Simulation summary

Within r2SCAN+D3(BJ), In incorporated on the Ge sublattice (next to 6 Se) in ordered Sn$_{0.5}$Ge$_{0.5}$S$_{0.25}$Se$_{1.75}$ (space group P1) (1 in 4) is found to have an a of 3.710 Å, a b-axis lattice constant of 6.412 Å, a unit cell dimension c of 12.94 Å, an average distance from the dopant site to its 6 nearest neighbors of 2.717 Å and an atomic volume change ΔΩ/Ω$_0$ of 1.424 %.

Cu incorporated on the Au sublattice (next to 4 Au, 6 Pd and 2 Sc) in Sc$_2$Pd$_5$Au$_5$ (space group C2/m) (1 in 15) was studied in r2SCAN, where its a equals 12.26 Å, its b-axis lattice constant equals 3.949 Å, its unit cell dimension c equals 9.081 Å, its average distance from the dopant site to its 12 nearest neighbors equals 2.821 Å and its atomic volume change ΔΩ/Ω$_0$ equals -0.866 %.

Ge incorporated on the Al sublattice (next to 2 As and 2 P) in Al$_3$PAs$_2$ (space group Imm2) (1 in 15) was studied in r2SCAN, where its a equals 3.982 Å, its b-axis lattice constant equals 11.91 Å, its unit cell dimension c equals 5.607 Å, its average distance from the dopant site to its 4 nearest neighbors equals 2.496 Å and its atomic volume change ΔΩ/Ω$_0$ equals 0.592 %.

Within r2SCAN, Fe incorporated on the Co sublattice in CoCuF$_6$ (space group R$\bar{3}$) (1 in 4) (remark: doubtful) is found to have an a of 4.959 Å, a unit cell dimension c of 13.18 Å, an average distance from the dopant site to its 6 nearest neighbors of 1.896 Å and an atomic volume change ΔΩ/Ω$_0$ of 1.123 %.